Calculated properties

Q: What does RPBE give for a supported Mo_6 cluster on bare IrO₂(110) (unreacted with the surface) (remark: the same calculation in r2SCAN+rVV10 missed its lab check; may include a change of the surface itself; a larger cell may hold a lower, longer shape; rests on an intact structure that is metastable against reacting with the surface; the thin slab distorts)?
A: The heaped or upright minus flat-lying energy difference is -0.50 eV.

Q: What does PBEsol on r²SCAN+rVV10 geometries give for an isolated slab with 6 metal-atom layers built from bulk P21/c ZrO₂ in the (1̄11) orientation (bare, defects per 44 Å²: 2 Dy on Zr and 1 V_O, dopant position: cation layer 1 (surface)) (remark: not checked against measurements)?
A: The Dy solution energy with bixbyite Dy₂O₃ as the Dy source and monoclinic ZrO₂ as the sink is -0.283 eV per Dy and the change in vacuum-level offset upon doping (face nearer the dopants minus far face) is -0.95 eV.

Task: estimate the r²SCAN+rVV10 result for the etch step (*N)Si(OH)3 + H2O(g) → *NH + Si(OH)4(g) (H2O breaking the last Si-N back bond; once the site has reacted with 2 H2O; the site also has a dative bond to *NH2) on β-Si₃N₄(101̄0) with NH₂ and NH coverages of 4.5 and 4.5 nm⁻² (1.32 nm² supercell).
Answer: Δμ⊥ per cell (outward positive, post-step minus pre-step surface, any gas product gone) 0.17 e Å

Task: estimate the HSE06 result for the carbon–lithium complex (C_{Si}–Liᵢ) in quartz (silicon dioxide) (#154) (energetically preferred configuration in each charge state) (remark: not checked against measurements).
Answer: relaxation volume of the defect with charge 0 0.6 Å3

Task: estimate the r²SCAN ΔSCF on r²SCAN+rVV10 geometries result for an N atom (bonded to N) of intact adsorbed N2O on surface-hydroxylated m-ZrO₂(1̄11) (4.5 OH_br/nm²) (adsorption density 0.75 nm⁻²) (remark: not checked against measurements).
Answer: nitrogen 1s binding energy shift excluding final-state relaxation (measured from N bonded to one neighbouring N in N₂O vapour) 0.49 eV

Q: What does vdW-DF2 give for RuO₄/Cu(100), clean surface (not dissociated, surface concentration 0.99E14 cm-2) (remark: the same calculation in r2SCAN+rVV10 missed its lab check)?
A: The E_slab+ads − E_slab − E_ads,free is -2.39 eV.

Task: estimate the HSE06 result for a zirconium interstitial in bixbyite scandia (lowest-energy state along the hop path) (remark: not checked against measurements).
Answer: lowest principal value of the defect elastic dipole, q = +4, Fermi energy at the valence-band maximum (expansion positive) 17.0 eV, middle principal elastic dipole moment at charge +4, Fermi level at VBM (sign convention: positive expands the crystal) 18.3 eV and elastic dipole tensor, max. principal value (q = +4, EF at VBM, > 0 for expansion) 21.6 eV

Q: What does r²SCAN give for the nitrogen–copper complex (N_{O}–Cuᵢ) in m-hafnia (q = 0, 4-fold coordinated O site, host O–Hf bond lengths 2.14–2.25 Å) (remark: such values missed their lab check, which had only other elements; the frozen core may make Hf's shifts 10 to 20% too large)?
A: The initial-state Hf 4f core-level binding energy shift relative to the pristine crystal for an atom 2.2 Å from the defect center is -0.32 eV, the Hf 4f binding energy shift from the defect-free crystal in the initial-state approximation, for one atom 2.3 Å from the defect centre (lower value of 2 site types at this distance) is -0.25 eV, the Hf 4f BE shift vs. defect-free bulk in the initial-state approximation (single atom 2.3 Å from the defect centre, higher-valued of 2 environments at this distance) is -0.10 eV, the initial-state Hf 4f core-level binding energy shift relative to the pristine crystal for an atom 3.1 Å from the defect center is -0.14 eV and the initial-state Hf 4f core-level binding energy shift relative to the pristine crystal for an atom 3.6 Å from the defect center is 0.14 eV.